Simulation summary

HSE06 run on MnSeS [P-3m1, trigonal], 4 + 4 superlattice finished: calculated energy band gap = 0.00 eV
r2SCAN run on VCrB2 [Amm2, orthorhombic], 1 + 1 superlattice finished: theoretical density = 6.019 g/cc, mean nearest-neighbor separation = 1.981 Å, lattice parameter a = 2.928 Å, b-axis length = 2.973 Å, cell parameter along the c axis = 7.897 Å, average distance from Cr to its 7 nearest neighbors = 2.212 Å
r2SCAN run on scheelite-type barium tungstate [I41/a, tetragonal] finished: V/N = 16.9 A^3/atom
HSE06+D3 run on Al2SeSBrCl [Pm, monoclinic], 1 + 1 superlattice finished: median optical transition energy = 8.650 eV
MS1 run on MgSnSi2O6, nanosheet, two layers, parallel, Sn over Mg (remark: doubtful) finished: ionization potential = 2.33 eV
SCAN+rVV10 run on TiCuAu [P6/mmm, hexagonal], 2 + 2 superlattice finished: formation enthalpy = -0.29 eV/atom
r2SCAN run on Li2SiS3 [Cc, monoclinic] (remark: doubtful) finished: direction-averaged hole mass mh (harmonic mean) = 2.095 mₑ
r2SCAN run on YZrNi2Al [Imm2, orthorhombic] finished: theoretical density = 6.222 g/cc, mean nearest-neighbor separation = 2.593 Å, lattice parameter a = 4.067 Å, b-axis length = 5.295 Å, cell parameter along the c axis = 8.043 Å, average distance from Ni to its 10 nearest neighbors = 2.734 Å
LAK run on W3Ge [Pm-3n] finished: formation enthalpy = 0.19 eV/atom
r2SCAN+SOC run on Sc2RuCu [Fm-3m, cubic] (remark: doubtful: it includes the strain energy of another functional's geometry) finished: formation enthalpy = -0.49 eV/atom
PET-OMAD-S (machine-learned potential) run on Hf2Zr2C2SeS [P-6m2, hexagonal], 1 + 1 superlattice finished: V/N = 15.2 A^3/atom
PBEsol run on Nb6GeSb [Pm-3, cubic], 1 + 1 superlattice finished: V/N = 17.3 A^3/atom